## SbNb2AsO10 [Pm], +3.6% biaxial strain in the (001) plane, other dimensions held
r2SCAN meta-GGA results
calculated E_g: 0.00 eV

## ZnCdSiO₄ [Imma]
DFT (PBEsol) results
crystal density: 5.966 g/cm^3
mean nearest-neighbour distance: 1.812 Å
unit cell dimension a: 5.897 Å
cell parameter along the b axis: 6.091 Å
cell parameter along the c axis: 8.366 Å
mean distance between the silicon site and the 4 closest atoms: 1.668 Å

## PtTi₃Si₄ [Pm], +0.8% biaxial strain in the (001) plane
MACE-MPA-0 (machine-learned potential) results
strain energy: 0.858 meV atom⁻¹
direction-averaged in-plane stress σ_ip (positive for tension): 1.224 GPa

## Mo4Re [C2/m], -0.5% biaxial strain in the (001) plane
DFT (PBEsol) results
density of states within about 0.2 eV of the Fermi energy: 0.816 states/eV per atom
direction-averaged in-plane stress σ_ip (positive for tension): -2.339 GPa